Simulation summary

Compound & Method & Remark & εs \\
\hline
amorphous In0.44Hf0.3Zn0.26O1.52 & r2SCAN meta-GGA & a learned potential made the glass & 17.6 \\